Computed values

ordered Mg0.25Zn0.75S [#215] by DFT-r2SCAN → dE_g/dT due to thermal expansion at room temperature -0.08 meV/K, implicit (lattice dilation) part of the zero-point bandgap correction -26 meV, ΔEg(300 K) from thermal expansion (incl. zero-point) -36 meV